Calculated properties

| Formula | Space group | Theory | Result |
|---|---|---|---|
| monoclinic BaAu2Al3 | C2/m | r²SCAN | Ba 5p orbital occupancy per atom 6.0; occupied Ba 5p band center relative to the Fermi level -13.53 eV; Au 5d orbital occupancy per atom 9.6; occupied Au 5d band center relative to the Fermi level -5.47 eV; Al 3p orbital occupancy per atom 2.4; occupied Al 3p band center relative to the Fermi level -3.35 eV |
| orthorhombic CaTeO3 | Pca2_1 | r²SCAN+rVV10 | Te 5s orbital occupancy per atom 1.3; DOS-weighted average of E − E_VBM over occupied Te 5s states -7.71 eV; Te 5p orbital occupancy per atom 1.9; DOS-weighted average of E − E_VBM over occupied Te 5p states -3.87 eV; O 2p orbital occupancy per atom 5.1; DOS-weighted average of E − E_VBM over occupied O 2p states -2.16 eV |
| Ti4HgGaN2 | P-6m2 | r²SCAN | Ga 4p orbital occupancy per atom 2.3; occupied Ga 4p band center relative to the Fermi level -2.89 eV; N 2p orbital occupancy per atom 4.1; occupied N 2p band center relative to the Fermi level -5.62 eV |
| Ba2InMoO6 | I4/mmm | r²SCAN+U | Ba 5p orbital occupancy per atom 5.9; DOS-weighted average of E − E_VBM over occupied Ba 5p states -12.09 eV; In 5s orbital occupancy per atom 0.5; DOS-weighted average of E − E_VBM over occupied In 5s states -7.11 eV; In 5p orbital occupancy per atom 0.7; DOS-weighted average of E − E_VBM over occupied In 5p states -4.97 eV |
| rhombohedral Ag2TiI6O18 | R-3 | r²SCAN | O 2p orbital occupancy per atom 4.9; DOS-weighted average of E − E_VBM over occupied O 2p states -2.79 eV |
| orthorhombic Ca2IrPtSn4 | Amm2 | r²SCAN | Sn 5p orbital occupancy per atom 3.0; occupied Sn 5p band center relative to the Fermi level -3.37 eV |
| Ag2GeO2F2 | C2/m | r²SCAN | O 2p orbital occupancy per atom 5.0; DOS-weighted average of E − E_VBM over occupied O 2p states -2.87 eV; F 2p orbital occupancy per atom 5.6; DOS-weighted average of E − E_VBM over occupied F 2p states -4.15 eV |
| monoclinic SnNb2O6 | C2/c | r²SCAN | O 2p orbital occupancy per atom 4.9; DOS-weighted average of E − E_VBM over occupied O 2p states -3.72 eV |
| MoO2Cl2·H2O | Pmn21 | r²SCAN+rVV10 | Mo 4d orbital occupancy per atom 3.5; DOS-weighted average of E − E_VBM over occupied Mo 4d states -3.59 eV; O 2p orbital occupancy per atom 4.7; DOS-weighted average of E − E_VBM over occupied O 2p states -2.82 eV; H 1s orbital occupancy per atom 0.3; DOS-weighted average of E − E_VBM over occupied H 1s states -6.63 eV |
| orthorhombic LuSn2 | Cmcm | r²SCAN | Lu 5d orbital occupancy per atom 2.3; occupied Lu 5d band center relative to the Fermi level -2.43 eV; Lu 4f orbital occupancy per atom 14; occupied Lu 4f band center relative to the Fermi level -5.21 eV; Sn 5s orbital occupancy per atom 1.4; occupied Sn 5s band center relative to the Fermi level -7.24 eV |
| Ca3AuSn3 | C2/m | r²SCAN | Au 5d orbital occupancy per atom 9.7; occupied Au 5d band center relative to the Fermi level -4.92 eV; Sn 5s orbital occupancy per atom 1.6; occupied Sn 5s band center relative to the Fermi level -7.43 eV; Sn 5p orbital occupancy per atom 3.6; occupied Sn 5p band center relative to the Fermi level -2.27 eV |
| Sr2Pt4ZnSb3 | P-4m2 | r²SCAN | Sb 5p orbital occupancy per atom 3.7; occupied Sb 5p band center relative to the Fermi level -3.98 eV |